DFT results

DFT (r2SCAN) gives ZrCu$_{5}$Al$_{7}$ intermetallic [Imm2] a resistivity times mean free path along worst axis of 27.0 ×10⁻¹⁶ Ω m².

DFT (r2SCAN) predicts that ZrAuGa [P-6m2] has a resistivity times mean free path along worst axis of 41.7 ×10⁻¹⁶ Ω m².

DFT (r2SCAN) predicts that the nickel gallium boride Ni$_{6}$GaB$_{2}$ [Immm] has a resistivity times mean free path along worst axis of 25.3 ×10⁻¹⁶ Ω m².

DFT (r2SCAN) predicts that TiCu2 [I4/mmm] has a resistivity times mean free path along worst axis of 48.7 ×10⁻¹⁶ Ω m².

DFT (r2SCAN) predicts that GaCu$_{2}$Te$_{2}$S [Cc] has a resistivity times mean free path along worst axis of 39.5 ×10⁻¹⁶ Ω m².

DFT (r2SCAN) predicts that YCu2AlSi [I4mm] has a resistivity times mean free path along worst axis of 14.3 ×10⁻¹⁶ Ω m².

DFT (r2SCAN) predicts that Au$_{9}$InSn$_{2}$ intermetallic [P$\bar{1}$] has a resistivity times mean free path along worst axis of 18.9 ×10⁻¹⁶ Ω m².

DFT (r2SCAN) predicts that Mg$_{2}$Au$_{8}$In intermetallic [Immm] has a resistivity times mean free path along worst axis of 21.5 ×10⁻¹⁶ Ω m².

DFT (r2SCAN) gives Ca$_{3}$Ni$_{8}$Ga intermetallic [R3m] a resistivity times mean free path along worst axis of 36.6 ×10⁻¹⁶ Ω m² and a spin polarisation of current of -12 %.

DFT (r2SCAN) predicts that the hafnium titanium nitride HfTiN$_{2}$ [P6$_{3}$/mmc] has a resistivity times mean free path along worst axis of 248 ×10⁻¹⁶ Ω m².

DFT (r2SCAN) gives LaZrIn$_{6}$ intermetallic [P4/mmm] a resistivity times mean free path along worst axis of 18.9 ×10⁻¹⁶ Ω m².

DFT (r2SCAN) predicts that La2C2S [C2/c] has a resistivity times mean free path along worst axis of 85.8 ×10⁻¹⁶ Ω m².

DFT (r2SCAN) gives PtAuSn$_{2}$ intermetallic [P$\bar{3}$m1] a resistivity times mean free path along worst axis of 13.9 ×10⁻¹⁶ Ω m².

r2SCAN+rVV10 gives NpHTeI [R3m] a resistivity times mean free path along worst axis of 154 ×10⁻¹⁶ Ω m² and a spin polarisation of current of 100 %.

DFT (r2SCAN) predicts that Hf$_{2}$TaFe$_{3}$ intermetallic [P4/mmm] has a resistivity times mean free path along worst axis of 18.6 ×10⁻¹⁶ Ω m².

DFT (r2SCAN) gives YPd14Au [P4/mmm] a resistivity times mean free path along worst axis of 11.7 ×10⁻¹⁶ Ω m².

DFT (r2SCAN) predicts that the magnesium palladium arsenide MgPd$_{5}$As$_{2}$ [C2/m] has a resistivity times mean free path along worst axis of 20.6 ×10⁻¹⁶ Ω m².

DFT (r2SCAN) gives CaLa2Al9 [R-3m] a resistivity times mean free path along worst axis of 22.8 ×10⁻¹⁶ Ω m².

DFT (r2SCAN) gives Zr$_{2}$Cu$_{2}$Al intermetallic [Cmmm] a resistivity times mean free path along worst axis of 16.1 ×10⁻¹⁶ Ω m².

DFT (r2SCAN) gives the yttrium zirconium arsenide Y$_{5}$ZrAs$_{6}$ [C2/m] a resistivity times mean free path along worst axis of 37.6 ×10⁻¹⁶ Ω m².

DFT (r2SCAN) predicts that the palladium gallium telluride Pd$_{8}$Ga$_{2}$Te [C2/m] has a resistivity times mean free path along worst axis of 18.9 ×10⁻¹⁶ Ω m².

DFT (r2SCAN) predicts that CaNi4AsP2 [P4/mmm] has a resistivity times mean free path along worst axis of 14.3 ×10⁻¹⁶ Ω m².

DFT (r2SCAN) predicts that ZnGa$_{12}$Al$_{6}$ intermetallic [R$\bar{3}$] has a resistivity times mean free path along worst axis of 12.3 ×10⁻¹⁶ Ω m².

DFT (r2SCAN) gives ScIr$_{2}$Ga intermetallic [P4/mmm] a resistivity times mean free path along worst axis of 207 ×10⁻¹⁶ Ω m².

DFT (r2SCAN) predicts that the scandium tin arsenide Sc$_{2}$SnAs [Cmcm] has a resistivity times mean free path along worst axis of 45.5 ×10⁻¹⁶ Ω m².

DFT (r2SCAN) predicts that the barium gold antimonide BaAu$_{6}$Sb$_{4}$ [P$\bar{6}$] has a resistivity times mean free path along worst axis of 33.0 ×10⁻¹⁶ Ω m².

DFT (r2SCAN) predicts that the magnesium palladium arsenide MgPd$_{6}$As$_{2}$ [C2/m] has a resistivity times mean free path along worst axis of 16.6 ×10⁻¹⁶ Ω m².

DFT (r2SCAN) gives NpLuPO [Pmc2$_{1}$] a resistivity times mean free path along worst axis of 227 ×10⁻¹⁶ Ω m².

DFT (r2SCAN) predicts that SrRuGa6 [P4/mmm] has a resistivity times mean free path along worst axis of 18.1 ×10⁻¹⁶ Ω m².

DFT (r2SCAN) gives Ti3NiRhIrGa3 [P-6] a resistivity times mean free path along worst axis of 147 ×10⁻¹⁶ Ω m².

DFT (r2SCAN) predicts that Fe2Ge [P-3m1] has a resistivity times mean free path along worst axis of 12.2 ×10⁻¹⁶ Ω m² and a spin polarisation of current of 53 %.

DFT (r2SCAN) gives KSr$_{3}$C$_{4}$O$_{12}$ [R32] a resistivity times mean free path along worst axis of 113 ×10⁻¹⁶ Ω m² and a spin polarisation of current of -99 %.